{"formula": "FeSi5", "sg": "I4/mcm, No. 140", "xc": "PBEsol", "volume [A^3/atom]": 12.9}
{"formula": "TiW3C2N2", "sg": "P3m1, No. 156", "xc": "r2SCAN", "volume [A^3/atom]": 10.2}
{"formula": "Ta3Pd", "sg": "Pm-3n, No. 223", "xc": "r2SCAN+rVV10", "volume [A^3/atom]": 17.1}
{"formula": "W5Ta", "sg": "P4/mmm, No. 123", "case": "-2% biaxial strain in the (001) plane", "xc": "PET-OMAD-S (machine-learned potential)", "volume [A^3/atom]": 15.7}